- RuNi3Cu4 (Cmm2): MACE-MPA-0 (machine-learned potential) lowest zone-center optical phonon frequency (negative if imaginary) 100.3 cm⁻¹
- TaTcIrIn (P4_2/mmc): optB88-vdW electronic density of states near the Fermi level (within about 0.2 eV) 0.164 states/eV per atom
- Hf2CrMn (Fm-3m): LDA electronic density of states near the Fermi level (within about 0.2 eV) 1.377 states/eV per atom, Fermi-surface average of v_F 3.370 10⁵ m/s, spin polarization near E_F -45.13 %, highest spin moment of any atom 1.454 μ_B
- C10H5ClF2P2OS (P-1): rVV10 (remark: without LO-TO splitting) maximum zone-center phonon frequency (no LO-TO splitting) 3129 cm⁻¹
- NbV7B8 (C2): r²SCAN a-axis length 4.275 angstrom, unit-cell parameter b 16.29 angstrom, c 4.275 angstrom, crystal density 5.979 g/cm3, mean distance to the closest neighbouring atom 2.026 angstrom, cell angle beta (conventional cell) 90.12 °
- Se2S (C2): rev-vdW-DF2 (remark: doubtful: it relaxed to a cell whose proportions differ from the given one's by over 8%) K_0 22 GPa
- Hf2CrNi (P4/mmm): SevenNet-0 (machine-learned potential) lowest zone-center optical phonon frequency (negative if imaginary) 76.83 cm⁻¹
- Ta2W2S7Te (P3m1): HSE06+D3(BJ) calculated E_gap 0.00 eV
- Ag2AlTlS4 (I-4): r²SCAN electron effective mass m* 0.17 m_e
- Ti6ScInN2 (P4/mmm): r²SCAN crystal density 5.248 g/cm3, mean distance to the closest neighbouring atom 2.278 angstrom, a-axis length 4.223 angstrom, c 8.428 angstrom, ⟨d_NN⟩ (Sc site, 12-fold coordination) 2.988 angstrom
- In6AlAsP2Sb4 (Cm): PET-MAD-S 1.6 (machine-learned potential) Θ_D (elastic) 230.9 K
- CrPt3 (Pmmn): r²SCAN (remark: not the ground state; doubtful: it includes the strain energy of another functional's geometry) ΔE_f -0.18 eV atom⁻¹